Simulation summary

Task: estimate the PBEsol on HSE06 geometries result for Al on Zr's site in monoclinic ZrO2 (space group P21/c) (charge 0, spin 1/2, about C1 symmetry, nucleus: Zr with 7 O at 2.05 to 2.32 Å, 2.32 Å from the atom with the most spin) (remark: a lower, rearranged state exists).
Answer: quadrupolar coupling constant of ⁹¹Zr -34.6 MHz and spin density integrated over the atom's Voronoi cell -0.011 electrons

Task: estimate the hybrid DFT (HSE06) result for interstitial oxygen complexed with interstitial oxygen (O_i–O_i) in HfZrO4 (hafnium zirconate) (space group Pc, no. 7) (polar orthorhombic phase, Hf and Zr in alternate (001) planes, charge +1, spin 1/2, about C1 symmetry, nucleus: Zr with 7 O at 2.04 to 2.25 Å, 2.18 Å from the atom with the most spin) (remark: this charge is never the stable one).
Answer: quadrupolar coupling constant of ⁹¹Zr -30.7 MHz, quadrupolar asymmetry parameter η_Q 0.73, spin density integrated over the atom's Voronoi cell -0.003 electrons and atomic d spin population ρ_d (PAW sphere) -0.003 electrons